CoCu3 (I4/mmm) by PET-OMat-S (machine-learned potential) => minimum optical phonon frequency ω_min at the Γ point (imaginary modes negative) 176.9 1/cm
NbWSe2Te2 (P3m1), +3.6% uniaxial strain along [1-100], other dimensions held by rev-vdW-DF2 => ⟨d_NN⟩ 2.650 angstrom, d_min(Te–first shell) 2.744 angstrom, longest Te–X distance (X = first-shell neighbor) 2.822 angstrom
cubic Ca2NiWO6 (Fm-3m) by GGA-PBEsol (remark: doubtful) => directionally averaged hole effective mass (harmonic mean) 0.676 m_e
PtNiAgCu5 (Pmm2) by r²SCAN => near-Fermi-level density of states (DOS, window half-width ≈ 0.2 eV) 0.413 states/eV per atom
tetragonal LiInTe2 (P-4m2) by GGA-PBE => minimum optical phonon frequency ω_min at the Γ point (imaginary modes negative) 44.47 1/cm
tetragonal Ba2ZrTiO6 (P4/mmm), +1% biaxial strain parallel to (100) by PET-OMat-S+D3(BJ) (machine-learned potential) => volume per atom 14.1 A^3/atom
LaScO3 (P63/mmc) by GGA-PBEsol => minimum optical phonon frequency ω_min at the Γ point (imaginary modes negative) 77.90 1/cm, average high-frequency dielectric constant 4.489
CrVO4 (Cmmm), started as Cmmm by HSE => magnetization M 0.50 μB per atom
K2Zn3N2Te (P6/mmm) by MACE-MPA-0 (machine-learned potential) => G_Hill 9.14 GPa, polycrystalline Young's modulus (Hill) 25.36 GPa, elastic stiffness c11 74.97 GPa, elastic stiffness c12 63.06 GPa, elastic stiffness c13 13.11 GPa, elastic stiffness c33 45.89 GPa
cubic Fe7Pt (Im-3m) by GGA-PBE (remark: doubtful: it includes the strain energy of another functional's geometry) => E_form 0.05 eV atom⁻¹
trigonal MgZnO2 (P3m1) by WC => volume per atom 11.9 A^3/atom
monoclinic TiNiGeSi (Pm), under uniaxial strain of +1% in the [100] direction by PET-OMat-S (machine-learned potential) => elastic strain energy 0.524 meV per atom, uniaxial stress (+ tensile, − compressive) 1.224 GPa